DD-PBE0 on HSE06 geometries predicts that Fᵢ–Mg(In) in bixbyite indium(III) oxide (space group Ia3̄) (charge state -1, total spin 1/2, In site with CN = 6 (avg. In–O 2.18 Å), point group ≈ C1) (remark: a lower, rearranged state exists) has a spin population summed over all F atoms of 0.05 electrons, a spin population summed over all In atoms of -0.01 electrons, a spin population summed over all Mg atoms of 0.00 electrons and a spin population summed over all O atoms of 0.97 electrons.
HSE gives Va(O)–F(O) in hafnium orthosilicate (space group I4₁/amd) (charge state -2, total spin 1/2, point group approx. Cs) a spin population summed over all F atoms of 0.00 electrons, a spin population summed over all Hf atoms of 0.49 electrons, a spin population summed over all O atoms of 0.27 electrons and a spin population summed over all Si atoms of 0.24 electrons.
HSE gives F on O's site next to N on O's site in HfO2 (space group Pca21) (charge -1, spin 1/2, on the O site with 3 Hf at a mean 2.10 Å and the O site with 4 Hf at a mean 2.18 Å, about C1 symmetry) (remark: this charge is never the stable one; the electron may be partly the host's own) a spin population summed over all F atoms of 0.01 electrons, a spin population summed over all Hf atoms of 0.64 electrons, a spin population summed over all N atoms of 0.00 electrons and a spin population summed over all O atoms of 0.35 electrons.
DD-PBE0 on HSE06 geometries predicts that Ge(La)–F(O) in hexagonal lanthana (space group P3̄m1) (charge state -1, total spin 1/2, O site with CN = 4 (avg. O–La 2.39 Å), point group ≈ C1) (remark: this charge is never the stable one) has a spin population summed over all F atoms of 0.01 electrons, a spin population summed over all Ge atoms of 0.49 electrons, a spin population summed over all La atoms of 0.15 electrons and a spin population summed over all O atoms of 0.35 electrons.